Task: estimate the r2SCAN+rVV10 result for Y4GaSe8 [F-43m].
Answer: shear elastic modulus 13 GPa and Young's modulus (Y) 36 GPa

Task: estimate the r2SCAN meta-GGA result for Ba7Ru8Ga24 [P4/mmm].
Answer: V/N 23 Å³/atom

Q: What does r2SCAN meta-GGA give for the ReGaSi(103) surface [P4/nmm]?
A: The E_surf is 2.1 J/m2.

Task: estimate the r2SCAN meta-GGA result for AlCrO3 [R32].
Answer: compression modulus 246 GPa

Q: What does r2SCAN meta-GGA give for Y2(CN2)3 (yttrium cyanamide) [C2/m]?
A: The calculated electronic band gap is 2.8 eV.

Q: What does r2SCAN meta-GGA give for Zr9Ta7N24 [R3]?
A: The compression modulus is 248 GPa.

Task: estimate the HSE06 hybrid DFT result for ZnPSe2S [P-1].
Answer: formation energy from the elements -0.4 eV per atom

Q: What does r2SCAN+U give for Ca4Ni3FeO8 [R-3m]?
A: The V/N is 11 Å³/atom.

Task: estimate the r2SCAN meta-GGA result for Zr(TeO3)2 [P21].
Answer: r2SCAN high-frequency relative permittivity 3.98

Q: What does r2SCANh give for ScNiAs [Pnma]?
A: The ρ is 6.56 g/cc.

Task: estimate the HSE06 hybrid DFT result for CdBeSe2 [Cc].
Answer: calculated direct band gap 2.85 eV

Task: estimate the r2SCAN+rVV10 result for CrUO6 [C2/m].
Answer: formation energy from the elements -2.5 eV per atom

Task: estimate the r2SCAN+U result for LaCu3Ti4O12 [Im-3].
Answer: calculated electronic band gap 0.0 eV

Task: estimate the r2SCAN+rVV10 result for SnNbS2 [P63/mmc].
Answer: compression modulus 82 GPa

Q: What does r2SCAN+rVV10 give for NbS2 (niobium disulphide) [P-62c]?
A: The sliding barrier ΔE_slide is 0.20 meV/Å^2 and the interlayer sliding barrier (at the harder gap if there are two) is 0.20 meV/Å^2.

Q: What does r2SCAN meta-GGA give for the ScNi2Pt9CuZn3(101) surface [Pmmm] (remark: on the ScNiPt5Zn side of (101), O next to Sc, H to Pt)?
A: The r2SCAN energy of H2O fragments coadsorbed on neighboring sites is -1.21 eV.

Task: estimate the r2SCAN meta-GGA result for MgCrZr2N4 [I4/mmm].
Answer: V/N 11 Å³/atom

Task: estimate the r2SCAN+rVV10 result for ordered MgTe0.5Se0.25S0.25 [I-42m].
Answer: calculated electronic band gap 2.4 eV

Task: estimate the HSE06 hybrid DFT result for GdYFeSc3O6(O2)3 [P1].
Answer: calculated direct band gap 3.83 eV

Q: What does r2SCAN meta-GGA give for L12 Ni3Pd [Pm-3m]?
A: The formation energy from the elements is 0.0 eV per atom.

Q: What does RPA, on RPBE's structures give for the Ru2ZrAl(111) surface [P4/mmm] (sites: 2)?
A: The ΔE_ads of CO at the RPA level is -1.92 eV.

Task: estimate the r2SCAN meta-GGA result for Mo2GeC [P63/mmc].
Answer: ρ 8.74 g/cc, E_hull (compound itself excluded from the hull) 274 meV atom⁻¹, crystal binding energy relative to isolated atoms 5.57 eV per atom and electronic density of states at the Fermi level N(E_F) 0.86 per eV per atom

Q: What does r2SCAN meta-GGA give for Cs5Ir14O28 [P-6]?
A: The compression modulus is 47 GPa.

Q: What does r2SCAN meta-GGA give for the Ca2Bi2O7(010) surface [Imma] (remark: perhaps lowered by a distortion)?
A: The E_surf is 1.2 J/m2.